formula & space group & case & functional & remark & result \\
\hline
monoclinic hafnium oxide & #14 & sulfur dopant on an oxygen site next to a fluorine dopant on an oxygen site (S$_{O}$–F$_{O}$), charge state +1, at the O site coordinated by 3 Hf at 2.04–2.14 Å & r²SCAN & such values missed their lab check & initial-state O 1s binding-energy shift from the perfect crystal (one atom 5.6 Å from the defect's centre) 0.39 eV \\
quartz (silica) & #154 & potassium at an interstitial site next to a magnesium dopant on a silicon site (K$_{i}$–Mg$_{Si}$), charge state -1 & r²SCAN & such values missed their lab check & initial-state O 1s binding-energy shift from the perfect crystal (one atom 1.7 Å from the defect's centre) -2.97 eV; initial-state O 1s binding-energy shift from the perfect crystal (one atom 1.8 Å from the defect's centre) -2.94 eV; initial-state O 1s binding-energy shift from the perfect crystal (one atom 1.9 Å from the defect's centre) -3.00 eV; initial-state Si 2p binding-energy shift from the perfect crystal (one atom 2.9 Å from the defect's centre) -1.60 eV; initial-state Si 2p binding-energy shift from the perfect crystal (one atom 3.0 Å from the defect's centre) -1.80 eV; initial-state O 1s binding-energy shift from the perfect crystal (one atom 3.0 Å from the defect's centre) -0.82 eV \\